Calculated properties

Calculations on the band of the O-H stretch of hydrogen-bonded OH bonded to Si (mixed with the O-H stretch of weakly hydrogen-bonded OH bonded to Hf and Si; the higher in wavenumber of 2 such; one mode per cell) at the reacting site after the step O-HfCl3* + glycol → O-HfCl2(OCH2CH2OH)* + HCl (earlier: HfCl4 binds at O-H and loses Cl as HCl) on (101)-oriented alpha-cristobalite SiO2 with 4.9 Q3 Si-OH surface sites per nm² (cell covering 1.6 square nanometres) with r2SCAN+rVV10 (remark: not checked against measurements; the product may have lower forms) yield an out-of-plane IR intensity per cell of 160 km/mol. Calculations on the etch step (*Si)(*SiH)2Si• + CF3I(g) → (*Si)(*SiH)2SiI + CF3(g) (the dangling bond taking I from CF3I) on Si(110), with one H on each top Si atom (1.25 nm² cell) with r2SCAN+rVV10 yield a r(Si–I) (newly formed bond, product) of 2.49 Å. With HISS, we obtain for a pair made of titanium incorporated on the hafnium sublattice and a nitrogen interstitial (Ti(Hf)–N(i)) in monoclinic HfO2 (μ_tot(q = -1) = 0 μB, μ_tot(q = -2) = 1 μB, q = -2 in a metastable atomic configuration) (remark: one charge is never the lowest (negative U); one vibration describes it poorly; such values missed their lab check) a mean number of phonons emitted (Huang–Rhys factor) on relaxing in charge state -1 from the charge -2 geometry of 40, an effective harmonic phonon energy of the q = -1 potential energy curve in the -1/-2 configuration coordinate diagram of 26 meV, a mean number of phonons emitted (Huang–Rhys factor) on relaxing in charge state -2 from the charge -1 geometry of 32, an effective harmonic phonon energy of the q = -2 potential energy curve in the -1/-2 configuration coordinate diagram of 29 meV and a free-to-bound emission linewidth at 0 K (electron capture in charge state -1) of 0.43 eV. Calculations on an In atom (bonded to 6 O; 3.99 Å from the defect) at an O vacancy (charge +2; the missing O was bonded to 2 In and 1 Zn; nearest metals In at 2.4 Å, Zn at 2.5 Å, In at 2.6 Å, In at 3.3 Å and In at 3.6 Å) in a-In–Ga–Zn–O with cation ratio In:Ga:Zn = 10:1:1 with LAK on r2SCAN geometries (remark: such values missed their lab check, which had only other elements; a learned potential made the glass; the structure isn't a minimum in HSE06; includes a lasting rearrangement of the glass) yield a QCC C_Q for In-115 of 303 MHz.